PET-OMat-S+D3(BJ) (machine-learned potential) gives Al4SSe2Te [P3m1] (remark: without LO-TO splitting) a top zone-centre optical mode of 453 cm⁻¹.

DFT-PBE gives N3NbTiV [P3m1] (-0.8% biaxial strain in the (11-20) plane) a (11-20) out-of-plane strain of 0.444 %.